First-principles data

r2SCAN+rVV10 run on Y8GeAs3Te3 [R-3m] finished: reflectance dip wavelength = 530 nm, reflectance at the dip = 25 %